Calculated properties

isolated system of one neutral boron atom and one neutral vanadium atom, different orbitals for different spins, lowest state found by scalar-relativistic CCSD(T) (remark: unlike r2SCAN's) => net number of unpaired spins (0.4 Å apart) 2, net number of unpaired spins (0.45 Å apart) 2, net number of unpaired spins (0.5 Å apart) 2, net number of unpaired spins (0.6 Å apart) 2, net number of unpaired spins (0.7 Å apart) 2, net number of unpaired spins (0.8 Å apart) 2